## IrCs₂OCl₅(001) surface (Cmcm), 17.3 Å thin film
DFT (LDA) results
ionization energy: 5.98 eV

## LaO2 (C2/m)
DFT-HSE06 results
lattice constant a: 6.800 Å
lattice constant b: 4.102 Å
lattice constant c: 6.690 Å
density: 6.144 g/cm³
mean distance to the nearest neighbour: 2.085 Å
β of the conventional cell: 98.04 °